Simulation summary

Sn3GeSi6 (R3m); DFT-PBEsol; lowest optical phonon frequency at Γ (imaginary shown as negative) 39.83 1/cm
MnFe2Co3 (P4/mmm), -1.2% biaxial strain in the (110) plane; DFT (r2SCAN); lowest optical phonon frequency at Γ (imaginary shown as negative) 157.1 1/cm
tetragonal Al1 Zr2 (I4/mcm, tetragonal), on the lattice of Zr2Si; DFT (r2SCAN); lowest optical phonon frequency at Γ (imaginary shown as negative) 107.6 1/cm
Li4AgI5 (R3m); DFT-PBEsol; lowest optical phonon frequency at Γ (imaginary shown as negative) 15.50 1/cm; orientationally averaged electronic relative permittivity ε_r,∞ 3.656; directionally averaged long-wavelength refractive index 1.912; n_e − n_o -0.027
monoclinic Bi1 Sb1 Te5 (Cm, monoclinic), -3% uniaxial strain along [010], other dimensions held; PET-MAD-S 1.6+D3(BJ) (machine-learned potential); lowest optical phonon frequency at Γ (imaginary shown as negative) 38.62 1/cm
pyrite-type ZnO2; DFT (r2SCAN); lowest optical phonon frequency at Γ (imaginary shown as negative) 131.9 1/cm; orientationally averaged electronic relative permittivity ε_r,∞ 3.792; directionally averaged long-wavelength refractive index 1.947; n_e − n_o 0.000
tetragonal Cd1 Li1 P1 Se4 (I-4, tetragonal); DFT (r2SCAN); lowest optical phonon frequency at Γ (imaginary shown as negative) 38.37 1/cm; orientationally averaged electronic relative permittivity ε_r,∞ 5.154; directionally averaged long-wavelength refractive index 2.270; n_e − n_o 0.012
gray tin (Sn), +0.5% biaxial strain in the (110) plane; GFN1-xTB (tight binding); lowest optical phonon frequency at Γ (imaginary shown as negative) 211.6 1/cm
tetragonal Hg1 Mg1 P4 Sn2 (I-4, tetragonal), -0.8% uniaxial strain along [001]; hybrid DFT (HSE06); lowest optical phonon frequency at Γ (imaginary shown as negative) 55.83 1/cm
tetragonal Ag1 Au1 In1 Sn1 (P42/mmc, tetragonal); DFT-PBEsol; lowest optical phonon frequency at Γ (imaginary shown as negative) 12.00 1/cm
LaPtGaN (P4/nmm); hybrid DFT (HSE06); lowest optical phonon frequency at Γ (imaginary shown as negative) 81.05 1/cm
hexagonal As1 Ca1 Li1 (P63/mmc, hexagonal); DFT-PBEsol; lowest optical phonon frequency at Γ (imaginary shown as negative) 58.02 1/cm
rhombohedral S7 Se1 Sn3 Zr1 (R3m, rhombohedral); PET-OMat-S (machine-learned potential); lowest optical phonon frequency at Γ (imaginary shown as negative) 17.88 1/cm; Tr(κ_L)/3 at room temperature 1.648 W/(m·K); κ_lat ⊥ c at room temperature 1.489 W/(m·K); κ_L,c(300 K) 1.967 W/(m·K); direction-averaged lattice contribution to the thermal conductivity at room temperature with every element isotopically pure 1.660 W/(m·K)
orthorhombic Bi1 Se1 Zr1 (Immm, orthorhombic), on the lattice of ZrSbSe; DFT-PBEsol; lowest optical phonon frequency at Γ (imaginary shown as negative) 49.50 1/cm
orthorhombic Si1 Ta1 (Pnma, orthorhombic), +1% uniaxial strain along [001], other dimensions held; DFT (r2SCAN); lowest optical phonon frequency at Γ (imaginary shown as negative) 95.90 1/cm
rhombohedral Mg1 Se2 Zn1 (R-3m, rhombohedral); DFT-PBEsol; lowest optical phonon frequency at Γ (imaginary shown as negative) 56.35 1/cm